{"compound": "Ge(110) surface with each topmost Ge atom bonded to one H atom", "system": "etch step (*Ge)(*GeH)2Ge• + CH3F(g) → (*Ge)(*GeH)2GeF + CH3(g) (the dangling bond taking F from CH3F), simulation cell of 1.36 nm²", "method": "r2SCAN+rVV10", "outward dipole moment of the cell at the TS relative to the unreacted surface [e Å]": 0.22, "Hirshfeld charge at the saddle point on the Ge atom taking part in the reaction [e]": 0.10, "Hirshfeld charge at the saddle point on the C atom taking part in the reaction [e]": -0.03, "Hirshfeld charge at the saddle point on the F atom taking part in the reaction [e]": -0.17, "dipole moment change Δμz per cell (z pointing out of the surface, after minus before the step, any volatile product removed) [e Å]": -0.14}
{"compound": "H-terminated Si₀.₅Ge₀.₅(100)-(2×1) with one H per dimer atom", "system": "etch step (*Ge)2(*SiH)Ge• + C2F6(g) → (*Ge)2(*SiH)GeF + CF3(CF2)(g) (the dangling bond taking F from C2F6), simulation cell of 1.22 nm²", "method": "r2SCAN+rVV10", "remark": "one random arrangement of the alloy", "outward dipole moment of the cell at the TS relative to the unreacted surface [e Å]": 0.00, "Hirshfeld charge at the saddle point on the Ge atom taking part in the reaction [e]": 0.10, "Hirshfeld charge at the saddle point on the F atom taking part in the reaction [e]": -0.19, "Hirshfeld charge at the saddle point on the C atom taking part in the reaction [e]": 0.22, "dipole moment change Δμz per cell (z pointing out of the surface, after minus before the step, any volatile product removed) [e Å]": -0.21}
{"compound": "hydroxylated monoclinic ZrO₂ (1̄11) surface with terminal OH, bridging OH and H₂O at 2.3, 2.3 and 2.3 nm⁻²", "system": "etch step *Zr + *OH + HF(g) + HF(g) → *Zr-F + HF(g) + H2O(g) (HF turning OH into H2O, with a second HF as the proton's relay), simulation cell of 1.33 nm²", "method": "r2SCAN+rVV10", "dipole moment change Δμz per cell (z pointing out of the surface, after minus before the step, any volatile product removed) [e Å]": -0.09}
{"compound": "α-cristobalite SiO2(101) with 4.9 single silanols per nm²", "system": "etch step (*O)SiCl3 + HCl(g) → *OH + SiCl4(g) (HCl breaking the last Si-O back bond; once the site has reacted with 2 HCl), 1.63 nm² cell", "method": "r2SCAN+rVV10", "dipole moment change Δμz per cell (z pointing out of the surface, after minus before the step, any volatile product removed) [e Å]": 0.03}
{"compound": "Si(100)-p(2×2), bare, with buckled dimers", "system": "reaction H2O → OH* + H* (dissociative adsorption), in-plane supercell area of 1.18 nm²", "method": "r2SCAN+rVV10", "outward dipole moment of the cell at the transition state relative to the unreacted surface [e Å]": 0.32, "TS partial charge on the reacting O atom (Hirshfeld partitioning) [e]": -0.18, "TS partial charge on the reacting H atom (Hirshfeld partitioning) [e]": 0.05}
{"compound": "AlN(101̄0) with each surface Al terminated by one F and each surface N by one H", "system": "etch step *Al + *NH2 + HF(g) → *Al-F + NH3(g) (HF turning NH2 into NH3; once the site has reacted with 1 HF), simulation cell of 0.93 nm²", "method": "r2SCAN+rVV10", "remark": "the saddle covers only a later part of the step", "outward dipole moment of the cell at the TS relative to the unreacted surface [e Å]": -0.29}
{"compound": "pristine In₀.₅Ga₀.₅As(110)", "system": "etch step COF2(g) → COF (on 1 As) + F (on 1 In) (COF2 breaking its C-F bond), simulation cell of 1.46 nm²", "method": "r2SCAN+rVV10", "remark": "the alloy is an ordered stand-in", "dipole change Δμ per cell along the outward surface normal (adsorbed-product state minus starting surface) [e Å]": -0.27}